Calculated properties

| Crystal | Symmetry | System | Functional | Remark | Result |
|---|---|---|---|---|---|
| monoclinic hafnium oxide | P21/c, No. 14 | fluorine-carbon pair (FO–CO), charge +2, at a 3-fold site of O, C1 symmetry, local vibrational mode: the only one, mainly a stretch of O-C | r²SCAN | its lab check passed, but had no case like this | harmonic frequency 904 cm⁻¹; vibrational frequency in the harmonic approximation with the defect's C labelled as ¹³C rather than ¹²C 880 cm⁻¹; harmonic wavenumber after ¹⁶O → ¹⁸O isotopic substitution of one oxygen atom 1.46 Å from the defect's carbon 892 cm⁻¹ |
| Si(100)-(2×1)-H phase with all dimers doubly occupied as H–Si–Si–H | - | band of the symmetric Hf-Cl stretch of Cl bonded to Hf (one mode per cell) at the reacting site after the step Si-H* + HfCl4 → Si-HfCl3* + HCl, 1.2 nm² supercell | rev-vdW-DF2 | the product may have lower forms | harmonic vibrational frequency 370 cm⁻¹ |
| a-SiO2 surface at a coverage of 4.1 OH/nm² | - | band of the antisymmetric C-H stretch of CH3 bonded to N (the 3rd highest in wavenumber of 3 such; 2 modes per cell) at the reacting site after the step O-H* + O-Hf(C5H5)(NMe2)2* → (O)2Hf(C5H5)(NMe2)* + HNMe2 (earlier: HfCp(NMe2)3 binds at O-H and loses NMe2 as HNMe2), 1.5 nm² supercell | rev-vdW-DF2 | such values missed their lab check in r2SCAN+rVV10; one small patch, and a learned potential made the glass; the product may have lower forms | intensity-weighted band centre (harmonic) 2929 cm⁻¹ |
| amorphous Si3N4 with 4.3 F and 4.3 NH per nm² | - | band of the Si-F stretch of F bonded to Si (the lower in wavenumber of 2 such; 4 modes per cell), 1.2 nm² supercell | r2SCAN+rVV10 | such values missed their lab check in r2SCAN+rVV10; one small patch, and a learned potential made the glass; less sure, as it couples to atoms that were held | intensity-weighted band centre (harmonic) 874 cm⁻¹; harmonic wavenumber after deuteration (H → D) 881 cm⁻¹ |